{"formula": "the reaction TaI* → Ta* + I* on Al-terminated Al3Ta(110)", "xc": "rev-vdW-DF2", "breaking Ta-I bond distance at the TS [Å]": 5.01, "abs(ν_imag) at the TS, rigid slab [cm^-1]": 17, "net charge on the adsorbate at the saddle point (Bader partitioning) [e]": -1.11, "ZPE difference between transition state and initial state [eV]": -0.01}
{"formula": "*TaNI3 + *H → *TaNI2 + *HI step over N-terminated ε-phase TaN(10-11)", "xc": "rev-vdW-DF2", "remark": "the barrier may be too low, as DFT didn't follow the whole path; the saddle is mainly another motion than the bond's breaking", "breaking Ta-I bond distance at the TS [Å]": 4.58, "dTS(I-H), forming bond [Å]": 1.66, "abs(ν_imag) at the TS, rigid slab [cm^-1]": 261, "net charge on the adsorbate at the saddle point (Bader partitioning) [e]": -0.70, "ZPE difference between transition state and initial state [eV]": -0.06}